Task: estimate the vdW-DF-cx result for Cd2HgTe3 [Cmc2_1] (remark: doubtful: it includes the strain energy of another functional's geometry).
Answer: E_mix (ref. HgTe and CdTe, both P63mc) 3.099 meV atom⁻¹